Simulation summary

amorphous GaZnO_x (Ga/Zn = 2/1), Ga atom (with a share of the trapped electrons; neighbours O at 1.83, 1.86 and 1.91 Å; nearest metal Zn at 2.49 Å; 1.57 Å from the defect) at an O vacancy (charge 0; the missing O was bonded to 2 Ga and 1 Zn; nearest metals Ga at 1.5 Å, Ga at 1.6 Å, Zn at 1.6 Å, Zn at 3.7 Å and Ga at 3.8 Å) | r²SCAN ΔSCF (remark: not checked against measurements; a learned potential made the glass) | core-level Ga 2p binding-energy shift (relative to its element's mean in the defect-free film) -0.25 eV